{"compound": "BiSbTe3", "space_group": "P2/m", "system": "Si on Te's site, an ordered alloy, on the 2n site with 1 Sb + 2 Bi neighbours at a mean 3.04 Å", "method": "r²SCAN+rVV10", "Bader charge of the Si atom (defect charge 0) [e]": -0.03, "Bader charge of the Si atom (defect charge -2) [e]": -0.15}